Calculated properties

- LuYN2 [R-3m]: HSEsol magnetic moment 0.0 μ_B/atom
- Br2Ca2CoO2 [Cmce]: r2SCAN+U+rVV10 maximum magnetic moment on an individual atom 2.46 Bohr magnetons, saturation magnetization 0.00 T, energy advantage of parallel spin alignment over the best alternative arrangement -105 meV per magnetic atom